Computed values

According to r²SCAN+rVV10, Rb$_{2}$CeThS$_{4}$ (No. 10) has a per-atom electron population of the occupied Rb(4p) states of 6.0, an occupied Rb 4p band centre relative to E$_{F}$ of -12.75 eV, a per-atom electron population of the occupied Ce(5d) states of 1.8, a per-atom electron population of the occupied Ce(4f) states of 1.3, an occupied Ce 4f band centre relative to E$_{F}$ of -0.86 eV and a per-atom electron population of the occupied Th(6d) states of 2.4.
According to r²SCAN+U, Mg$_{30}$NiNbO$_{32}$ (No. 123) has a per-atom electron population of the occupied Ni(3d) states of 8.2, a nickel 3d band centre (filled states only, valence band top at zero) of -6.03 eV, a per-atom electron population of the occupied Nb(4d) states of 3.9, a niobium 4d band centre (filled states only, valence band top at zero) of -2.25 eV, a per-atom electron population of the occupied O(2p) states of 5.5 and an oxygen 2p band centre (filled states only, valence band top at zero) of -5.90 eV.
At the r²SCAN+U level, RbLiNpO$_{3}$ (No. 63) shows a per-atom electron population of the occupied O(2p) states of 4.9 and an oxygen 2p band centre (filled states only, valence band top at zero) of -3.20 eV.
According to DFT-r2SCAN, LaFeN$_{3}$ (No. 12) has a per-atom electron population of the occupied La(5d) states of 1.5, a lanthanum 5d band centre (filled states only, valence band top at zero) of -3.34 eV, a per-atom electron population of the occupied La(4f) states of 0.2, a lanthanum 4f band centre (filled states only, valence band top at zero) of -2.43 eV, a per-atom electron population of the occupied Fe(3d) states of 6.5 and an iron 3d band centre (filled states only, valence band top at zero) of -2.36 eV.
At the DFT-r2SCAN level, KTaCl$_{2}$F$_{4}$ (No. 132) shows a per-atom electron population of the occupied F(2p) states of 5.5 and a fluorine 2p band centre (filled states only, valence band top at zero) of -2.75 eV.
According to DFT-r2SCAN, CeAuSiH (No. 164) has a per-atom electron population of the occupied Si(3p) states of 3.0, an occupied Si 3p band centre relative to E$_{F}$ of -3.59 eV, a per-atom electron population of the occupied H(1s) states of 1.0 and an occupied H 1s band centre relative to E$_{F}$ of -6.22 eV.
According to r²SCAN+rVV10, C$_{5}$H$_{4}$AgF$_{3}$N$_{2}$O$_{3}$S (No. 15) has a per-atom electron population of the occupied N(2p) states of 3.0, a nitrogen 2p band centre (filled states only, valence band top at zero) of -5.33 eV, a per-atom electron population of the occupied H(1s) states of 0.6, a hydrogen 1s band centre (filled states only, valence band top at zero) of -6.82 eV, a per-atom electron population of the occupied S(3p) states of 1.4 and a sulfur 3p band centre (filled states only, valence band top at zero) of -7.34 eV.
At the r²SCAN+rVV10 level, In3SeBr7 (P3m1) shows a per-atom electron population of the occupied In(5s) states of 0.9, an indium 5s band centre (filled states only, valence band top at zero) of -5.35 eV, a per-atom electron population of the occupied In(5p) states of 1.5, a per-atom electron population of the occupied Se(4p) states of 4.4, a selenium 4p band centre (filled states only, valence band top at zero) of -1.16 eV and a per-atom electron population of the occupied Br(4p) states of 5.3.
At the DFT-r2SCAN level, Hf$_{2}$Zr$_{3}$Ni$_{2}$ (No. 12) shows a per-atom electron population of the occupied Hf(5d) states of 3.0, an occupied Hf 5d band centre relative to E$_{F}$ of -1.68 eV, a per-atom electron population of the occupied Zr(4d) states of 3.2, an occupied Zr 4d band centre relative to E$_{F}$ of -1.84 eV, a per-atom electron population of the occupied Ni(3d) states of 8.8 and an occupied Ni 3d band centre relative to E$_{F}$ of -2.62 eV.
At the r²SCAN+rVV10 level, BaYbCdP2 (Cmc21) shows a per-atom electron population of the occupied Ba(5p) states of 6.0, an occupied Ba 5p band centre relative to E$_{F}$ of -14.26 eV, a per-atom electron population of the occupied Yb(5d) states of 1.9, a per-atom electron population of the occupied Yb(4f) states of 13.8, an occupied Yb 4f band centre relative to E$_{F}$ of -0.18 eV and a per-atom electron population of the occupied Cd(4d) states of 9.9.
At the DFT-r2SCAN level, Y$_{12}$Pd$_{6}$Al (No. 204) shows a per-atom electron population of the occupied Y(4d) states of 1.9, an occupied Y 4d band centre relative to E$_{F}$ of -1.52 eV, a per-atom electron population of the occupied Pd(4d) states of 9.3, an occupied Pd 4d band centre relative to E$_{F}$ of -3.57 eV, a per-atom electron population of the occupied Al(3p) states of 2.7 and an occupied Al 3p band centre relative to E$_{F}$ of -1.43 eV.
At the r²SCAN+rVV10 level, RbNa$_{2}$In$_{3}$I$_{6}$ (No. 12) shows a per-atom electron population of the occupied Rb(4p) states of 6.0, a rubidium 4p band centre (filled states only, valence band top at zero) of -10.76 eV, a per-atom electron population of the occupied In(5s) states of 2.0, an indium 5s band centre (filled states only, valence band top at zero) of -2.90 eV, a per-atom electron population of the occupied In(5p) states of 1.0 and a per-atom electron population of the occupied I(5p) states of 5.5.
According to DFT-r2SCAN, La$_{3}$Zn$_{4}$Ga$_{4}$ (No. 71) has a per-atom electron population of the occupied Ga(4s) states of 1.3, an occupied Ga 4s band centre relative to E$_{F}$ of -6.32 eV, a per-atom electron population of the occupied Ga(4p) states of 2.8 and an occupied Ga 4p band centre relative to E$_{F}$ of -2.02 eV.
At the r²SCAN+rVV10 level, Ba$_{2}$ZnN (No. 62) shows a per-atom electron population of the occupied Ba(5p) states of 6.0, an occupied Ba 5p band centre relative to E$_{F}$ of -13.73 eV, a per-atom electron population of the occupied Zn(3d) states of 10, an occupied Zn 3d band centre relative to E$_{F}$ of -7.01 eV, a per-atom electron population of the occupied N(2p) states of 4.7 and an occupied N 2p band centre relative to E$_{F}$ of -2.01 eV.
According to DFT-r2SCAN, YbPdIn (P-62m) has a per-atom electron population of the occupied In(5s) states of 1.0, an occupied In 5s band centre relative to E$_{F}$ of -5.78 eV, a per-atom electron population of the occupied In(5p) states of 2.0 and an occupied In 5p band centre relative to E$_{F}$ of -2.50 eV.
According to DFT-r2SCAN, BaIn(BO$_{3}$)F$_{2}$ (No. 176) has a per-atom electron population of the occupied Ba(5p) states of 5.9, a barium 5p band centre (filled states only, valence band top at zero) of -9.99 eV, a per-atom electron population of the occupied In(5s) states of 0.5, an indium 5s band centre (filled states only, valence band top at zero) of -4.90 eV, a per-atom electron population of the occupied In(5p) states of 0.7 and an indium 5p band centre (filled states only, valence band top at zero) of -3.35 eV.
According to DFT-r2SCAN, La$_{2}$Zn$_{2}$InGa (No. 156) has a per-atom electron population of the occupied La(5d) states of 2.3, an occupied La 5d band centre relative to E$_{F}$ of -2.17 eV, a per-atom electron population of the occupied La(4f) states of 0.2, an occupied La 4f band centre relative to E$_{F}$ of -1.42 eV, a per-atom electron population of the occupied Zn(3d) states of 9.9 and an occupied Zn 3d band centre relative to E$_{F}$ of -7.40 eV.
At the r²SCAN+U level, K$_{2}$Mn(SO$_{4}$)F$_{3}$ (No. 60) shows a per-atom electron population of the occupied O(2p) states of 4.9, an oxygen 2p band centre (filled states only, valence band top at zero) of -3.37 eV, a per-atom electron population of the occupied F(2p) states of 5.7 and a fluorine 2p band centre (filled states only, valence band top at zero) of -3.63 eV.
At the DFT-r2SCAN level, BaZn2F6 (P-31m) shows a per-atom electron population of the occupied Ba(5p) states of 6.0, a barium 5p band centre (filled states only, valence band top at zero) of -9.34 eV, a per-atom electron population of the occupied Zn(3d) states of 10, a zinc 3d band centre (filled states only, valence band top at zero) of -2.68 eV, a per-atom electron population of the occupied F(2p) states of 5.8 and a fluorine 2p band centre (filled states only, valence band top at zero) of -2.37 eV.
At the DFT-r2SCAN level, Ir$_{2}$CrAl (No. 123) shows a per-atom electron population of the occupied Ir(5d) states of 8.1, an occupied Ir 5d band centre relative to E$_{F}$ of -3.38 eV, a per-atom electron population of the occupied Cr(3d) states of 4.9, an occupied Cr 3d band centre relative to E$_{F}$ of -2.33 eV, a per-atom electron population of the occupied Al(3p) states of 2.2 and an occupied Al 3p band centre relative to E$_{F}$ of -4.97 eV.
At the DFT-r2SCAN level, MnRhPdAl (No. 119) shows a per-atom electron population of the occupied Al(3p) states of 2.3 and an occupied Al 3p band centre relative to E$_{F}$ of -4.01 eV.
At the DFT-r2SCAN level, Sc6CuIn5 (Cmmm) shows a per-atom electron population of the occupied In(5p) states of 2.5 and an occupied In 5p band centre relative to E$_{F}$ of -2.43 eV.
According to DFT-r2SCAN, Ce$_{2}$AuP$_{2}$O (No. 2) has a per-atom electron population of the occupied Ce(5d) states of 1.7, a cerium 5d band centre (filled states only, valence band top at zero) of -3.91 eV, a per-atom electron population of the occupied Ce(4f) states of 1.2, a cerium 4f band centre (filled states only, valence band top at zero) of -0.41 eV, a per-atom electron population of the occupied Au(5d) states of 9.5 and a gold 5d band centre (filled states only, valence band top at zero) of -5.56 eV.
According to DFT-r2SCAN, Ti2Rh3Ga (P-3m1) has a per-atom electron population of the occupied Ga(4p) states of 2.4 and an occupied Ga 4p band centre relative to E$_{F}$ of -4.20 eV.